Computed values

At the DFT-r2SCAN level, the (11-20) surface of La3NiAlS7 (P63) (ending in half a plane of S over half a plane of Ni2Al2S2, half a plane of S and La, from the bulk band edges) shows an ionization energy of 5.73 eV. At the DFT-HSE06 level, the V_{Hf}–W_{Hf} center in baddeleyite-type HfO2 (remark: the host may rearrange around W_Hf–v_Hf(0); W_Hf–v_Hf can rearrange into a lower defect; the host may rearrange around v_Hf(0)) shows a binding energy (isolated defects minus complex) for neutral pair from neutral constituents of 3.39 eV. According to r2SCAN+rVV10, V_{Te}^× in distorted 1T-NbTe2 (4i, frac. coords. 0.3 0 0.38, μ_Te at the Te-rich limit) has a formation energy of the unrelaxed defect of 2.61 eV and a ΔM_tot of 0.0 μB. According to r2SCAN with HSE06 band edges, Cd_{Cu} in Cu2CdSiSe4 (Pmn21) (under the most favorable growth conditions for the defect) (remark: further charges may be stable) has a formation energy ΔE_f with the Fermi level at the center of the bandgap of 0.67 eV.